First-principles data

rhombohedral IrCo3Ti2 (R-3m), [11-20]–[0001] shear strain: +3.38% by DFT-PBEsol → average DOS within approximately ±0.2 eV of the Fermi level 1.379 states/eV per atom, strain energy Es 5.346 meV/atom, shear stress τ 3.987 GPa
tetragonal In2AsB2P5 (I-4m2) by DFT-PBEsol → average DOS within approximately ±0.2 eV of the Fermi level 0.414 states/eV per atom